Calculated properties

hexagonal ZrBeB in P-6m2; DFT-r2SCAN; r2SCAN resistivity of a square wire of width 8 nm at room temperature: 23.1 μΩ·cm